Crystal & Symmetry & System & experiment & Method & Remark & Result \\
\hline
polar orthorhombic zirconium oxide & - & neutral oxygen self-interstitial (O(i)), 24 atoms/cell & undoped ZrO2 (phase not stated): band gap 5.6 eV & GGA-PBEsol & - & calculated largest eigenvalue gap in the neighborhood of the Fermi level 3.431 eV; calculated occupied-unoccupied gap 3.431 eV \\
trigonal Cd2IP & P3m1 & neutral cadmium vacancy defect (Vac(Cd)) (4-fold site), 36 atoms/cell & - & GGA-PBEsol & doubtful: the moment doesn't fit the electron count, so bands are partly filled on this k-mesh & calculated largest eigenvalue gap in the neighborhood of the Fermi level 0.273 eV; calculated occupied-unoccupied gap 0.000 eV \\
Ag2BrI & R3m & - & - & GFN1-xTB (tight binding) & - & calculated largest eigenvalue gap in the neighborhood of the Fermi level 2.523 eV; calculated occupied-unoccupied gap 2.523 eV \\
trigonal Cd3MgO6Zn2 & P3m1 & neutral oxygen self-interstitial (O(i)), 36 atoms/cell & - & r²SCAN & - & calculated largest eigenvalue gap in the neighborhood of the Fermi level 0.628 eV; calculated occupied-unoccupied gap 0.628 eV \\
orthorhombic O6Sc2SrZr & Pmc2_1 & neutral oxygen vacancy defect (Vac(O)) (site 4 of 4), 40 atoms/cell & - & HSEsol & - & calculated largest eigenvalue gap in the neighborhood of the Fermi level 3.312 eV; calculated occupied-unoccupied gap 1.687 eV \\
rock-salt baria & - & - & band gap 4.2 eV (single crystal) & GGA-PBE & - & calculated largest eigenvalue gap in the neighborhood of the Fermi level 2.106 eV; calculated occupied-unoccupied gap 2.106 eV \\
hexagonal trilithium nitride & P6/mmm & - & band gap 2.2 eV (300 K) & PBE+D3(BJ) & - & calculated largest eigenvalue gap in the neighborhood of the Fermi level 1.081 eV; calculated occupied-unoccupied gap 1.081 eV \\
CuHFCl & R3m & Pb substituting for Cu, under -1% of biaxial strain in the (0001) plane (on the ordered crystal's own axes), 1 in 8 & - & PBEsol+D3 & doubtful: the moment doesn't fit the electron count, so bands are partly filled on this k-mesh & calculated largest eigenvalue gap in the neighborhood of the Fermi level 0.479 eV; calculated occupied-unoccupied gap 0.000 eV \\
trigonal ordered Ga0.5Al0.5N & P3m1 & neutral gallium vacancy defect (Vac(Ga)), 36 atoms/cell & - & r²SCAN & - & calculated largest eigenvalue gap in the neighborhood of the Fermi level 2.215 eV \\
GeSi2O6 & C2 & neutral O vacancy (site 1 of 3), 36-atom cell & - & PW91 & - & calculated largest eigenvalue gap in the neighborhood of the Fermi level 4.424 eV; calculated occupied-unoccupied gap 4.424 eV \\
4H-SiC & P63mc & neutral C-on-Si antisite (site 1 of 2), 32-atom cell & undoped SiC (4H, P63mc): band gap 3.3 eV (approximate) & HSE & - & calculated largest eigenvalue gap in the neighborhood of the Fermi level 2.982 eV; calculated occupied-unoccupied gap 2.982 eV \\
TaNbO5 & Pm & - & - & revPBE & - & calculated largest eigenvalue gap in the neighborhood of the Fermi level 1.563 eV; calculated occupied-unoccupied gap 1.563 eV \\